Simulation summary

We ran a dielectric-dependent hybrid with spin–orbit coupling on a β-(Al0.75In0.25)2O3/β-(In0.125Ga0.875)2O3 heterostructure, pseudomorphic on β-Ga2O3(010) (remark: this method failed a lab check: barrier for holes) and found that its Ev(β-(Al0.75In0.25)2O3) - Ev(β-(In0.125Ga0.875)2O3) is -0.160 eV. We ran a dielectric-dependent hybrid with spin–orbit coupling on β-Al1.5In0.5O3/β-Al0.75In0.25GaO3 on β-Ga2O3(010) (remark: this method failed a lab check: barrier for holes) and found that its Ev(β-Al1.5In0.5O3) - Ev(β-Al0.75In0.25GaO3) is -0.262 eV. We ran a dielectric-dependent hybrid with spin–orbit coupling on PbSn0.75Ti0.25O3/PbHfO3 on BaHf0.5Ti0.5O3(001) and found that its Ev(PbSn0.75Ti0.25O3) - Ev(PbHfO3) is -0.305 eV, its computed energy gap of PbSn0.75Ti0.25O3 is 3.42 eV and its computed energy gap of PbHfO3 is 3.58 eV. When a Ge/GaAs0.25P0.5Sb0.25 heterostructure, pseudomorphic on In0.1875Al0.8125P(110) is calculated with HSE06 with spin–orbit coupling, the Ev(Ge) - Ev(GaAs0.25P0.5Sb0.25) is 0.495 eV, the computed energy gap of Ge is 0.550 eV and the computed energy gap of GaAs0.25P0.5Sb0.25 is 1.26 eV.